Relaxed structures from a DFT study of an ordered monolayer of the phosphonic acid C11H25O4P (R-PO(OH)2 → RPO3H* + H*, R = 11-hydroxyundecyl, H* on a surface anion) on bare monoclinic HfO2(001)

They can include metastable forms, forms that only their symmetry keeps from distorting, and reference structures, such as a clean host or a free molecule. Many lattices were held, and may come from another functional. Learned potentials proposed many of the starting structures, and made any amorphous part.

A slab (22 C, 50 H, 24 Hf, 56 O and 2 P atoms), relaxed in rev-vdW-DF2 with the first 18 atoms held:
154
Lattice="-10.179 5.1842 0 -5.0895 -5.1842 0 0 0 48" pbc="T T F"
O -11.226 -1.498 1
O -6.136 -1.498 1
O -11.226 3.686 1
O -13.978 1.035 1.263
O -8.889 1.035 1.263
O -3.799 1.035 1.263
Hf -12.462 -0.235 1.895
Hf -7.373 -0.235 1.895
Hf -2.283 -0.235 1.895
Hf -4.983 -2.785 2.099
Hf -10.072 2.399 2.099
Hf -4.983 2.399 2.099
O -8.629 -1.515 2.667
O -3.539 -1.515 2.667
O -8.629 3.67 2.667
O -6.546 -3.885 2.998
O -11.635 1.299 2.998
O -6.546 1.299 2.998
O -11.334 -1.209 3.569
O -6.237 -1.219 3.56
O -11.331 3.965 3.575
O -4.224 -3.576 4.008
O -9.325 1.615 4.021
O -4.225 1.611 4.007
Hf -7.695 -2.376 4.45
Hf -2.601 -2.385 4.47
Hf -7.697 2.807 4.459
Hf -5.42 -4.974 4.829
Hf -10.543 0.228 4.84
Hf -5.421 0.209 4.825
O -8.928 -0.981 5.247
O -3.81 -0.985 5.261
O -8.923 4.185 5.277
O -7.003 1.287 5.746
O -7.002 -3.893 5.755
O -12.115 1.29 5.769
O -11.665 -1.358 6.133
O -6.563 -1.358 6.12
O -1.458 -1.367 6.17
O -4.66 -4.236 6.694
O -9.786 0.943 6.738
O -4.655 0.937 6.693
Hf -13.188 -0.231 7.099
Hf -8.12 -0.244 7.055
Hf -2.974 -0.212 7.077
Hf -5.865 -2.815 7.467
Hf -5.885 2.348 7.459
Hf -10.934 2.395 7.569
O -9.34 -1.661 7.846
O -4.207 -1.636 7.851
O -9.296 3.542 7.93
O -7.384 -3.897 8.418
O -7.467 1.272 8.382
O -12.493 1.254 8.475
O -12.028 -1.277 8.724
O -7.03 -1.256 8.698
O -1.88 -1.21 8.786
O -5.046 -3.529 9.324
O -5.151 1.648 9.344
O -10.164 1.695 9.502
Hf -8.629 -2.335 9.73
Hf -3.485 -2.269 9.701
Hf -8.417 2.729 9.799
Hf -6.353 0.152 10.031
Hf -11.347 0.11 10.069
Hf -1.24 0.321 10.158
O -9.738 -0.912 10.523
O -4.61 -0.837 10.459
O -9.667 4.342 10.554
H -3.709 0.383 10.863
O -3.044 1.16 10.895
O -7.551 1.366 11.005
O -12.594 1.526 11.193
O -7.127 -1.612 11.298
H -14.255 -0.477 11.318
O -2.11 -1.292 11.387
O -12.406 -1.213 11.35
H -6.829 3.284 11.846
O -5.733 -3.724 11.866
H -9.936 2.091 12.094
P -12.25 2.633 12.317
P -6.446 -2.476 12.43
C -10.584 2.376 12.941
H -8.646 -3.083 13.181
O -5.413 -1.56 13.165
H -4.442 -1.938 13.257
H -10.241 3.377 13.268
O -3.075 -2.517 13.43
H -8.375 0.917 13.514
C -7.678 -2.919 13.678
H -10.793 0.373 13.786
H -2.346 0.122 13.909
C -10.405 1.366 14.083
H -5.146 -4.133 14.163
H -7.771 -2.024 14.316
C -8.913 1.267 14.417
C -2.188 1.031 14.516
H -8.527 2.287 14.619
H -6.584 -0.049 14.82
C -5.835 -4.117 15.026
H -10.995 1.684 14.96
H -13.658 -0.407 15.096
H -8.987 -0.646 15.434
H -2.893 0.956 15.365
H -5.642 -3.158 15.54
C -8.56 0.364 15.596
H -10.917 4.142 15.566
C -7.042 0.267 15.776
H -4.693 -1.154 15.946
C -0.346 -0.08 15.954
H -6.639 1.277 15.981
C -14.09 -0.152 16.086
H -11.68 -1.582 16.208
H -13.703 0.86 16.315
H -9.03 0.74 16.525
H -7.04 -1.687 16.708
C -5.066 -0.829 16.937
C -6.588 -0.69 16.878
H -8.904 3.043 16.943
H -2.709 -2.234 16.996
H -0.806 0.052 16.952
H -4.617 0.168 17.113
C -8.491 4.052 17.137
C -12.055 -1.209 17.184
H -9.682 -2.602 17.291
H -11.638 -0.191 17.296
H -5.032 -2.796 17.845
H -6.975 -0.348 17.858
C -3.048 -1.945 18.011
C -4.569 -1.803 18.006
H -10.848 1.862 17.983
H -8.875 4.348 18.132
H -2.592 -0.961 18.224
H -6.895 2.087 18.242
H -7.686 -3.742 18.261
C -9.998 -2.23 18.288
C -6.431 3.09 18.309
H -9.545 -1.229 18.407
H -13.146 1.226 18.828
H -4.909 -1.468 19.006
C -11.192 2.114 19.001
C -12.71 2.222 19.029
C -7.954 -3.373 19.266
H -11.834 -1.669 19.28
H -4.863 1.024 19.286
H -10.736 3.087 19.27
H -7.425 -2.411 19.411
C -4.371 2.01 19.366
O -10.672 1.062 19.837
H -2.861 -2.665 20.043
O -2.356 0.816 20.174
H -9.714 -2.772 20.366
H -10.928 1.257 20.757
H -2.545 1.112 21.084
